compound  case  experiment  method  calculated energy gap [eV]
In1 P1  biaxial ε_∥ = +0.75%, (001) plane  unstrained In1 P1 (sphalerite, F-43m): band gap = 1.3 eV  GW (G0W0@LDA)  1.16